{"compound": "zircon (ZrSiO₄)", "system": "point defect Sb_Si", "method": "r²SCAN", "nearest-neighbour distance dNN of Sb (neighbour: O), charge 0 [Å]": 1.92, "displacement of Sb from the lattice site in charge state 0 [Å]": 0.38, "nearest-neighbour distance dNN of Sb (neighbour: O), charge -1 [Å]": 1.98, "displacement of Sb from the lattice site in charge state -1 [Å]": 0.53}